{"formula": "AgPtIn3", "sg": "P2/m", "xc": "PET-OMat-S (machine-learned potential)", "V/N [A^3/atom]": 22}
{"formula": "Ni₄Zn₃", "sg": "No. 139", "xc": "DFT (r2SCAN)", "V/N [A^3/atom]": 12}